DFT results

crystal, method, remark, adsorption energy referenced to the isolated gas-phase atom (negative if bound) [eV]
single Cu adatom on Cu(111) with a 3:1 Cu:Sb mixed surface layer, RPBE, the same calculation in r2SCAN+rVV10 missed its lab check on metal adatoms; the added element's arrangement is assumed, -1.935
a single Co adatom on Ru(0001) with a quarter monolayer of S, RPBE, the same calculation in r2SCAN+rVV10 missed its lab check on metal adatoms; the added element's arrangement is assumed, -3.241